Calculated properties

HSE06 ΔSCF predicts that a Si atom (bonded to 4 Si at 2.36 to 2.63 Å; 2.1 Å from the defect's centre; 3.4 Å into the Si from the interface) at a Si vacancy (charge -1; spin moment 1 μB; 2.1 Å into the Si from the interface) in a stack of SiO2 on Si(001) under 1.5% biaxial tension (remark: atoms' shifts narrowly missed their lab check; one small model of the interface; the mean of any spin-split line; atoms move off their sites; the frozen core made Si's shifts 12% too large in test molecules) has a Si 2p binding energy shift with respect to the same atom without the defect of -0.92 eV.
r2SCAN ΔSCF on HSE06 geometries predicts that a Si atom (bonded to 1 H at 1.53 Å, 1 O at 1.64 Å and 2 Si at 2.35 to 2.38 Å; 2.2 Å from the defect's centre; 1.0 Å into the Si from the interface) at a regular Si-Si bond with added F (charge 0; spin moment 1 μB; 0.9 Å into the Si from the interface) in a stack of Si4O5N2-covered Si(001) (remark: atoms' shifts narrowly missed their lab check; one small model of the interface; the mean of any spin-split line; a bond of the stack has broken; the frozen core made Si's shifts 12% too large in test molecules) has a Si 2p core-level shift relative to the mean binding energy inside defect-free Si of 1.08 eV.
PBEsol ΔSCF on HSE06 geometries predicts that a Si atom (bonded to 3 C at 1.89 to 1.94 Å and 1 Si at 2.43 Å; 1.5 Å from the defect's centre; 0.7 Å into the 4H-SiC from the interface) at an O vacancy (charge 0; 0.6 Å into the amorphous SiO2 from the interface) in a stack of SiO2/4H-SiC(11-20) (remark: atoms' shifts narrowly missed their lab check; one small model of the interface; the frozen core made Si's shifts 12% too large in test molecules) has a Si 2p XPS chemical shift from the mean binding energy in the defect-free 4H-SiC interior of -0.04 eV, an initial-state contribution to the Si 2p core-level shift relative to the mean line position inside defect-free 4H-SiC of -0.01 eV and a screening contribution to the Si 2p binding-energy shift, referenced to the average peak position inside the 4H-SiC without the defect of -0.03 eV.
r2SCAN ΔSCF on HSE06 geometries predicts that a Si atom (bonded to 4 O at 1.61 to 1.64 Å; 6.1 Å from the defect's centre; 1.1 Å into the amorphous SiO2 from the interface) at an O vacancy with added H (charge +3; 0.6 Å into the amorphous InGaZnO4 from the interface) in a stack of amorphous SiO2 on amorphous InGaZnO4 (model 2) (remark: atoms' shifts narrowly missed their lab check; one small model of the interface; includes a wider rearrangement of the stack; atoms move off their sites; the passivant doesn't stay bonded at the defect; the frozen core made Si's shifts 12% too large in test molecules) has a Si 2p binding energy shift with respect to the same atom without the defect of 0.91 eV.
r2SCAN ΔSCF on HSE06 geometries gives a Si atom (bonded to 4 O at 1.56 to 1.66 Å; 3.5 Å from the defect's centre; 0.9 Å into the amorphous SiO2 from the interface) at an O vacancy with 2 Al in place of Hf and Zr beside it (charge +2; 1.2 Å into the orthorhombic Hf0.5Zr0.5O2 from the interface) in a stack of interface model of orthorhombic Hf0.5Zr0.5O2(100) on a-SiO2 (remark: atoms' shifts narrowly missed their lab check; one small model of the interface; the alloy is an ordered stand-in; the frozen core made Si's shifts 12% too large in test molecules) a Si 2p binding energy shift relative to the average inside the defect-free amorphous SiO2 of 0.49 eV.
r2SCAN ΔSCF on HSE06 geometries gives a Si atom (bonded to 3 O at 1.60 to 1.63 Å and 1 Si at 2.37 Å; 1.3 Å from the defect's centre; 4.0 Å into the amorphous SiO2 from the interface) at an O vacancy (charge 0; 4.6 Å into the amorphous SiO2 from the interface) in a stack of layer of (001)-oriented m-HfO2 with an amorphous SiO2 underlayer (remark: atoms' shifts narrowly missed their lab check; one small model of the interface; the frozen core made Si's shifts 12% too large in test molecules) a Si 2p binding energy shift relative to the average inside the defect-free amorphous SiO2 of -1.25 eV.